Simulation summary

Mo2Ru3Si3Ge2 (P2/m), neutral molybdenum monovacancy, simulation box of 30 atoms by r2SCAN meta-GGA -> mean outward relaxation of the nearest neighbours around the defect 0.003 Å, max. displacement of host atoms 0.214 Å